* orthorhombic V8Ni7Rh (#44): DFT-r2SCAN E_f -0.13 eV/atom
* orthorhombic Ta3MoAsP3 (#38): DFT-HSE06 E_f -0.90 eV/atom
* orthorhombic Sc4CSe2S (#65): DFT-PBEsol E_f -1.51 eV/atom
* Ba3Sc2Bi4 (C2/m): DFT-PBEsol E_f -0.82 eV/atom
* monoclinic Hf4Zr2CN5 (#12): r2SCAN+SOC (remark: doubtful: it includes the strain energy of another functional's geometry) E_f -1.81 eV/atom
* tetragonal CoPt2Rh12 (#87): DFT-PBEsol E_f 0.00 eV/atom
* monoclinic Ta2NiGe (#11): r2SCAN+rVV10 E_f -0.36 eV/atom
* trigonal BiSF (#156), atomically thin sheet, 1L: r2SCAN+D3(BJ) E_f -1.28 eV/atom
* In3Ga2As2Sb3 (I-4m2): SOGGA (remark: doubtful: it includes the strain energy of another functional's geometry) E_f -0.07 eV/atom
* monoclinic cobalt diselenide (#12): DFT (LDA) (remark: doubtful: it includes the strain energy of another functional's geometry) E_f -0.42 eV/atom [observed: CoSe2 (phase not stated): formation enthalpy = -118.4 kJ/mol, or -0.409 eV/atom (298.15 K, direct synthesis calorimetry)]
* Y2NiZn (Fm-3m): WC E_f -0.36 eV/atom
* NbMo3Co3 (P-6m2): RPA@r2SCAN E_f -0.02 eV/atom